Calculated properties

[rev-vdW-DF2] reaction Ru(C2H5)Cp(CO)2* → Ru(C2H5)(CO)2* + (Cp)* on Ru(10-15) precovered with 8.9 O per nm², lateral cell area: 1.69 nm² (remark: the layer has a lower arrangement that the search missed; the layer rearranges into a higher form than its reference, and a lower one may exist; the search may have missed a lower arrangement of the layer; DFT didn't follow the whole path): length of the breaking Ru-C bond in the transition state = 2.81 angstrom, imaginary frequency of the transition state (magnitude, rigid slab) = 79 cm^-1, total net Bader charge of the adsorbed species in the TS geometry = 0.17 e, ZPE difference between transition state and initial state = -0.10 eV